DFT-LDA predicts that Sn substituting for Sb in Au5Sb (R32) (1 in 4) (remark: doubtful: it includes the strain energy of another functional's geometry) has a substitutional energy of -0.68 eV.
HSE06 hybrid DFT gives Hg$_{2}$SeTe(11$\bar{2}$0) (#156) (film thickness 8.9 Å) a calculated energy band gap of 1.43 eV.
HSE06@PBE gives CdBiS$_{2}$Cl (#62) a calculated lowest direct band-gap energy E$_{dir}$ of 2.893 eV.
MACE-MPA-0+D3(BJ) (machine-learned potential) gives a neutral sulfur vacancy defect (VS) (site 1 of 2) in ordered GaTe0.25Se0.25S0.5 (P3m1, #156) (32-atom supercell, referenced to the pure elements) a defect formation energy of 3.08 eV.